Task: estimate the PBEsol result for Hf2CuGe2 (space group C2/m).
Answer: near-Fermi-level density of states (DOS, window half-width ≈ 0.2 eV) 0.410 states/eV per atom

Task: estimate the MACE-MPA-0 (machine-learned potential) result for the (010) surface of NiAsS (space group Pca21) (5.6 Å film).
Answer: surface energy per unit area 0.62 J m-2

Q: What does PBEsol give for the (010) surface of Ga3Al2PAs4 (space group Cm) (8.0 Å film)?
A: The electron affinity (EA) is 4.20 eV.

Task: estimate the PBEsol result for a v_Pt× center (next to 8 Mg and 4 Pt) in monoclinic Mg₆Pt₅Au (space group P2/m) (24-site supercell).
Answer: near-Fermi-level density of states (DOS, window half-width ≈ 0.4 eV) 0.276 states/eV per atom

Task: estimate the TM result for triclinic Ta₂HfVC₃ (space group P1).
Answer: near-Fermi-level density of states (DOS, window half-width ≈ 0.4 eV) 0.409 states/eV per atom

Task: estimate the PBEsol result for a (100) slab of monoclinic TiV₆Mn₂ (space group C2/m) (film 17.6 angstroms in thickness).
Answer: near-Fermi-level density of states (DOS, window half-width ≈ 0.2 eV) 1.146 states/eV per atom

Task: estimate the SOGGA result for tetragonal HfNbO₄ (space group P-42₁m).
Answer: near-Fermi-level density of states (DOS, window half-width ≈ 0.4 eV) 0.565 states/eV per atom

Task: estimate the HSE06 result for a Br_Se center (site 1 of 2) in orthorhombic Cu₃PS₂Se₂ (space group Pmn2₁) (1 of 8 replaced) (remark: doubtful: it includes the strain energy of another functional's geometry).
Answer: energy of substitution 0.89 eV